First-principles data

Q: What does HSE give for the (100) surface of Cs2AgAuCl6 (I4/mmm) (14.4 Å film)?
A: The theoretical bandgap energy is 2.12 eV.

Task: estimate the HSE result for the (112̄0) surface of trigonal ordered Sn₀.₅Ge₁.₅C (P3m1) (film 7.2 angstroms in thickness).
Answer: theoretical bandgap energy 0.00 eV

Task: estimate the HISS result for the (110) surface of cubic K₂GeF₆ (potassium hexafluorogermanate) (Fm3̄m) (film 8.7 angstroms in thickness).
Answer: theoretical bandgap energy 9.64 eV

Q: What does GGA-PBEsol give for the (100) surface of tetragonal BaAuIn₃ (I4mm) (film 9.5 angstroms in thickness)?
A: The theoretical bandgap energy is 0.00 eV.